cubic Ru (Fm-3m), substitutional Ca on the Ru site at the (111) intrinsic stacking fault, vs. its position in the bulk host | RPBE on rescaled r2SCAN geometries (VASP) (remark: not checked against measurements; the reference site may not be converged) | site energy at 1.1 Å from the fault center (hexagonal stacking): 0.822 eV | segregation energy in a cubic-stacked layer 3.2 Å from the fault centre: 0.174 eV | segregation energy in a cubic-stacked layer 5.4 Å from the fault centre: -0.121 eV
cubic GaP (F-43m), Cd_Ga at the (111) CTB, rotational twin, q = -1, referenced to the corresponding bulk site on the polar fault's low-energy side | PBEsol on rescaled r2SCAN geometries (VASP) (remark: not checked against measurements; uncertain by about 0.005 eV from the potential step across the fault) | relative defect energy ΔE at a hexagonal (h) site 1.2 Å from the fault mid-plane towards the anion-polar face: -0.020 eV | segregation energy in a cubic-stacked layer 2.0 Å from the fault centre towards the cation face: -0.001 eV
Al (Fm-3m), In on Al's site at the coherent twin boundary on (111), relative to its site in the bulk | r2SCAN (VASP) (remark: not checked against measurements) | site energy at 0.0 Å from the fault center (hexagonal stacking): -0.049 eV | segregation energy in a cubic-stacked layer 2.3 Å from the fault centre: 0.001 eV | segregation energy in a cubic-stacked layer 4.6 Å from the fault centre: -0.006 eV | segregation energy in a cubic-stacked layer 6.9 Å from the fault centre: -0.007 eV
cubic Ag (Fm-3m), substitutional Zr on the Ag site at the (111) intrinsic stacking fault, vs. its position in the bulk host | RPBE on rescaled r2SCAN geometries (VASP) (remark: not checked against measurements) | site energy at 1.2 Å from the fault center (hexagonal stacking): 0.025 eV | segregation energy in a cubic-stacked layer 3.6 Å from the fault centre: 0.003 eV